{"formula": "alpha-quartz SiO2", "sg": "P3221", "case": "Mg on Si's site, charge -2, atom: O with 1 Si at 1.55 Å and 1 Mg at 1.90 Å, 1.9 Å from the defect", "xc": "HSE06 ΔSCF on r2SCAN geometries", "remark": "such values missed their lab check", "O 1s binding energy shift with respect to the pristine bulk [eV]": -4.36}
{"formula": "amorphous InGaZnO4 of low density (5.24 g/cm³)", "case": "O atom (neighbours Ga at 1.84 Å (which has 4 O), Zn at 1.85 Å (3 O), Zn at 1.90 Å (3 O); 2.82 Å from the defect) at an O vacancy (charge 0; the missing O was bonded to 1 In and 3 Zn; nearest metals Zn at 1.8 Å, In at 1.9 Å, Zn at 2.3 Å and Zn at 2.7 Å)", "xc": "LAK ΔSCF on r2SCAN geometries", "remark": "not checked against measurements; a learned potential made the glass", "O 1s binding energy relative to the average for oxygen in the defect-free film [eV]": 0.36}